{"formula": "gaseous Ir(hfac)(C2H4)2", "case": "name: bis(ethylene)(hexafluoroacetylacetonato)iridium", "xc": "ωB97M-V//ωB97X-D3(BJ)", "C 2p share of the extra electron's orbital in the relaxed anion [%]": 61, "O 2p share of the extra electron's orbital in the relaxed anion [%]": 29, "F 2p share of the extra electron's orbital in the relaxed anion [%]": 4, "share of the extra electron's orbital in the relaxed anion that lies outside the free atoms' occupied shells [%]": 4, "root-mean-square radius of the extra electron's orbital in the relaxed anion [Å]": 2.0}
{"formula": "amorphous SiO2 slab with 4.1 Si-bound CH3 groups per nm² of surface", "case": "etch step (*O)3Si(CH3) + H2O(g) → (*O)3Si(OH) + CH4(g) (H2O replacing CH3), at the Si atom initially coordinated to three O at 1.61, 1.64 and 1.66 Å and one C at 1.84 Å, breaking the 1.84 Å bond, 1.45 nm² supercell", "xc": "rev-vdW-DF2//r2SCAN+rVV10", "remark": "r2SCAN+rVV10 missed its lab check on barriers; may include the release of crowding strain; one patch of a glass that a learned potential made; one site of one small amorphous model", "activation barrier (from the adsorbed state) [eV]": 2.12, "transition-state energy (relative to the separated reactants) [eV]": 1.74, "reverse barrier (from the adsorbed products) [eV]": 2.99}
{"formula": "tetragonal HfO2 in P42/nmc with Si on 12.5% of cation sites, dopants filling adjacent cation planes in sequence, normal to c of the polar phase", "case": "unstrained Hf28Si4O64 supercell", "xc": "hybrid DFT (HSE06)", "remark": "the same calculation in r2SCAN+rVV10 missed its lab check; the tetragonal cell is distorted, and is tetragonal only on average", "mean static permittivity (at fixed strain)": 25.8, "lowest principal static permittivity (at fixed strain)": 17.6, "middle principal static permittivity (at fixed strain)": 29.5, "highest principal static permittivity (at fixed strain)": 30.5}
{"formula": "the aqueous cleavage of the Al-N bond of Al(OH)2(H2O)-NHAl(OH)2(H2O) (a cluster model of AlN) by H2O2 (keeping its O-O bond)", "case": "3 further explicit waters, etchant at 1 mol/L, a path on which the metal first binds the new group", "xc": "ωB97M-V/SMD//B3LYP-D4", "remark": "this method missed its lab check; the change with temperature is unreliable; the metal has fewer neighbors than in many solids, so may react far more easily than its film; the metal may hold too few waters; ωB97M-V's barriers on metals are below measured ones; forms with a further bridge, which can be much lower, were left out", "Gibbs energy barrier at 80 °C (largest rise from the reactants or any minimum reached first) [kJ/mol]": 66.7, "log10 of the Eyring rate per bond in s⁻¹ (80 °C, 1 mol/L of etchant)": 3.0}
{"formula": "reactant complex of the gas-phase protolysis RhCp(CO)2 + HCOOH → Rh(HCOO)(CO)2 + CpH", "case": "multiplicity = 1", "xc": "ωB97M-V//ωB97X-D3(BJ)", "remark": "not checked against measurements", "enthalpy at 298 K relative to the separated reactants [kJ/mol]": -27.7}
{"formula": "the reaction CHC* → CH* + C* on Si-terminated NbSi2(10-12)", "xc": "harmonic transition-state theory on rev-vdW-DF2", "remark": "this method missed its lab check on barriers", "log10 of the forward rate constant in s⁻¹ (200 °C)": 1.4, "log10 of the forward rate constant in s⁻¹ (300 °C)": 3.5, "log10 of the forward rate constant in s⁻¹ (400 °C)": 5.0, "log10 of the backward rate constant in s⁻¹ (300 °C, per site at unit coverages)": 6.2}
{"formula": "polar dissociation of an isolated FeBr(CO) molecule to Fe(CO)⁺ and Br⁻ by electron impact", "xc": "PBE0-D3(BJ)//ωB97X-D3(BJ)", "remark": "not checked against measurements", "thermochemical threshold energy at 0 K [eV]": 7.73}
{"formula": "reaction TaNBr* + H* → TaN* + HBr* on N-terminated ε-TaN(10-11)", "xc": "harmonic transition-state theory on optB88-vdW//rev-vdW-DF2", "remark": "the same calculation in rev-vdW-DF2 missed its lab check on barriers; probably too high; only an estimate, as no saddle converged", "log10 of the forward rate constant in s⁻¹ (200 °C, per site at unit coverages)": -21.7, "log10 of the forward rate constant in s⁻¹ (300 °C, per site at unit coverages)": -15.5, "log10 of the forward rate constant in s⁻¹ (400 °C, per site at unit coverages)": -11.0, "log10 of the backward rate constant in s⁻¹ (300 °C, per site at unit coverages)": 7.9}
{"formula": "cubic silver", "sg": "No. 225", "case": "1/2⟨110⟩ dislocation of 60° character, 1/2⟨110⟩(111) slip system, dislocation line along ⟨110⟩, dipole array with a core–core distance of 25 Å", "xc": "DFT (PBEsol)", "remark": "not checked against measurements; includes a splitting whose width the cell sets", "core energy (core radius b) [eV/Å]": 0.044}
{"formula": "individual cobalt adatom on the surface of monolayer 1T-SnS2", "case": "surface reactions not excluded", "xc": "DFT (PBEsol)", "remark": "the same calculation in r2SCAN+rVV10 missed its lab check; it reacts with the surface, and a lower structure may well be missing", "binding energy against the free atom (positive if bound) [eV]": 5.10}
{"formula": "OH-terminated amorphous HfO2 (6.7 OH nm⁻²)", "case": "intact adsorbed MgCp2, θ = 0.84 nm⁻²", "xc": "r2SCAN on r2SCAN+rVV10 geometries", "remark": "one small patch, and a learned potential made the glass; partly dissociated, with a bond stretched by over 18%", "shift of the vacuum level by the adsorbate (relative to the adsorbate-free surface) [eV]": 0.96}
{"formula": "Ga-substituted SiGe (F-43m, 1.56% Ga occupancy on the Ge site, 3.7×10²⁰ cm⁻³)", "case": "ordered alloy, neutral dopants in a periodic supercell, undoped r2SCAN lattice parameters, without SOC", "xc": "LAK on r2SCAN geometries", "remark": "not checked against measurements", "computed band gap of the undoped host [eV]": 1.111}
{"formula": "elementary step Co(CO)3* → Co(CO)2* + CO* on CoSi2(110) with mixed Co/Si termination", "xc": "harmonic transition-state theory on r2SCAN+rVV10//rev-vdW-DF2", "remark": "the same calculation in rev-vdW-DF2 missed its lab check on barriers", "log10 of the forward rate constant in s⁻¹ (200 °C)": 8.4, "log10 of the forward rate constant in s⁻¹ (300 °C)": 9.2, "log10 of the forward rate constant in s⁻¹ (400 °C)": 9.8, "log10 of the backward rate constant in s⁻¹ (300 °C, per site at unit coverages)": 6.1}
{"formula": "amorphous In-Ga-Zn-O (In:Ga:Zn = 1:3:2)", "case": "Ga atom (bonded to 4 O at 1.84 to 1.87 Å), defect-free, melt-quenched sample 3", "xc": "DFT (r2SCAN)", "remark": "such values missed their lab check; a learned potential made the glass; the sign means little, as η is near 1", "quadrupole coupling C_Q of ⁷¹Ga [MHz]": -7.8, "field-gradient asymmetry η": 0.94}
{"formula": "single Ru adatom on suspended single-layer 1H-MoS2 containing one S vacancy in its upper face, at 4% biaxial tension", "xc": "r2SCAN+rVV10", "remark": "this method missed its lab check", "binding energy (at its deepest site, against the free atom, positive if bound) [eV]": 5.14, "energy relative to the free atom (at the transition state for passing through) [eV]": -2.73, "energy relative to bulk Ru (at its deepest site) [eV]": 1.53, "energy relative to bulk Ru (at the transition state for passing through) [eV]": 3.95, "energy relative to an adatom on the pristine sheet (at its deepest site) [eV]": -2.04, "energy relative to an adatom on the pristine sheet (at the transition state for passing through) [eV]": 0.37}
{"formula": "zinc blende aluminum arsenide", "case": "boron-for-aluminum substitution, neutral, defect concentration 1 × 10²⁰ cm⁻³", "xc": "r2SCAN + T-matrix and Boltzmann transport", "remark": "this method missed its lab check", "mean phonon-defect scattering rate (0.5 THz) [ns⁻¹]": 0.0068, "mean phonon-defect scattering rate (1 THz) [ns⁻¹]": 0.12, "mean phonon-defect scattering rate (1.5 THz) [ns⁻¹]": 0.87, "mean phonon-defect scattering rate (2 THz) [ns⁻¹]": 4.4, "mean phonon-defect scattering rate (3 THz) [ns⁻¹]": 41, "mean phonon-defect scattering rate (4 THz) [ns⁻¹]": 76}